DFT results

Sc₄IrAu₂Zn (R3̄m, rhombohedral) (at the lattice parameters of Sc₄IrCu₂Zn) was studied in hybrid DFT (HSE06), where its N(E) within ~0.2 eV of EF equals 0.487 states/eV per atom.

TiPt2S2Se4 (P3m1) was studied in rVV10, where its N(E) within ~0.2 eV of EF equals 0.315 states/eV per atom.

UGeSe (I4/mmm, tetragonal) was studied in PBEsol+SOC (remark: doubtful), where its N(E) within ~0.2 eV of EF equals 1.442 states/eV per atom, its largest atomic spin magnetic moment equals 1.251 μ_B and its largest absolute orbital contribution to an atom's magnetic moment equals 1.759 μ_B. As measured, UGeSe (I4/mmm) has an ordered moment of 0.3 μB (UGeTe type, for U).

Sc5In4Ge (P4/mmm) (+3% biaxial strain in the (110) plane) was studied in TM, where its N(E) within ~0.2 eV of EF equals 1.102 states/eV per atom.

Within DFT (LDA), HfPd₂In (P4/mmm, tetragonal) (+1.6% biaxial strain in (001), no Poisson relaxation) is found to have a N(E) within ~0.2 eV of EF of 0.525 states/eV per atom, a Fermi velocity averaged over the Fermi surface of 3.903 10⁵ m/s, an E_strained − E_unstrained of 8.898 meV per atom and a direction-averaged in-plane stress σip (positive for tension) of 5.019 GPa.

Within MS-PBEl, Hf3NbCN3 (Amm2) is found to have a N(E) within ~0.2 eV of EF of 0.292 states/eV per atom.

RhGe (P63mc) was studied in DFT (r2SCAN), where its N(E) within ~0.2 eV of EF equals 0.469 states/eV per atom, its Fermi velocity averaged over the Fermi surface equals 6.810 10⁵ m/s and its relative energy vs. the Pnma polymorph equals 569.8 meV per atom.

MgSc₃Se (Cmcm, orthorhombic) was studied in DFT-PBEsol (remark: doubtful: the average over energy may be far from the value at the Fermi level itself, and can even change the other way), where its N(E) within ~0.2 eV of EF equals 0.905 states/eV per atom.

Zr₃VCN₃ (P4/mmm, tetragonal) (at the lattice parameters of Zr₃HfCN₃) was studied in MS-PBEl, where its N(E) within ~0.2 eV of EF equals 0.360 states/eV per atom, its spin polarisation near the Fermi level equals 40.80 % and its largest atomic spin magnetic moment equals 1.915 μ_B.

VTiSe3Te (Cm) was studied in OFR2 (remark: doubtful), where its N(E) within ~0.2 eV of EF equals 0.453 states/eV per atom.

Au₂Ag₃ (I4/mmm, tetragonal) was studied in DFT (r2SCAN), where its N(E) within ~0.2 eV of EF equals 0.272 states/eV per atom and its relative energy vs. the R3̄m polymorph equals -14.36 meV per atom.

PdAuIn (Imma) (on the lattice of NiAuIn) was studied in DFT-PBEsol (remark: doubtful), where its N(E) within ~0.2 eV of EF equals 0.342 states/eV per atom.

Within SCAN, Li₅Si (P6̄2m, hexagonal) is found to have a N(E) within ~0.2 eV of EF of 0.286 states/eV per atom.

Within DFT-PBEsol, Mo2WRu4Co (C2/m) is found to have a N(E) within ~0.2 eV of EF of 0.871 states/eV per atom.

Within rMS-RPBEl, YZr₄TiGe₄ (P4/m, tetragonal) is found to have a N(E) within ~0.2 eV of EF of 0.928 states/eV per atom.

Mo₃Ge (Pm3̄m, cubic) was studied in DFT (r2SCAN), where its N(E) within ~0.2 eV of EF equals 0.780 states/eV per atom and its Fermi velocity averaged over the Fermi surface equals 4.483 10⁵ m/s.

Within OFR2, ordered Ta₀.₅Nb₀.₅CoAl₂ (P4̄m2, tetragonal) is found to have a N(E) within ~0.2 eV of EF of 0.558 states/eV per atom.

B2 RhFe (Pm3̄m, cubic) was studied in r2SCAN+SOC, where its N(E) within ~0.2 eV of EF equals 0.860 states/eV per atom, its largest atomic spin magnetic moment equals 3.382 μ_B and its largest absolute orbital contribution to an atom's magnetic moment equals 0.064 μ_B. When it is measured, the ordered moment is 3.3 μB (CsCl type, for Fe, antiferromagnetic state, low temperature, near-equiatomic).

Within r2SCAN+SOC, WO₂ (tungsten dioxide) (Fm3̄m, cubic) is found to have a N(E) within ~0.2 eV of EF of 1.400 states/eV per atom.

Within DFT (LDA), BaLaRu₂O₆ (P4/mmm, tetragonal) is found to have a N(E) within ~0.2 eV of EF of 0.880 states/eV per atom and a largest atomic spin magnetic moment of 0.004 μ_B.

Within DFT (r2SCAN), CdCu3S3Se (Pmm2) is found to have a N(E) within ~0.2 eV of EF of 0.730 states/eV per atom.

Within HISS+SOC, ZrIr₂Co (P4/mmm, tetragonal) is found to have a N(E) within ~0.2 eV of EF of 0.436 states/eV per atom, a Fermi velocity averaged over the Fermi surface of 5.748 10⁵ m/s, a G_VRH of 133.4 GPa, an aggregate Young's modulus Y (VRH) of 333.7 GPa, an elastic stiffness c11 of 338.0 GPa and an elastic stiffness c12 of 123.7 GPa.

Within AM05, NbRu₄Ge₃ (Pmmm, orthorhombic) is found to have a N(E) within ~0.2 eV of EF of 0.410 states/eV per atom.

Within DFT (r2SCAN), CuNiO₂ (R3̄m, rhombohedral) is found to have a N(E) within ~0.2 eV of EF of 0.447 states/eV per atom, a Fermi velocity averaged over the Fermi surface of 2.584 10⁵ m/s, a spin polarisation near the Fermi level of 99.98 % and a largest atomic spin magnetic moment of 1.079 μ_B.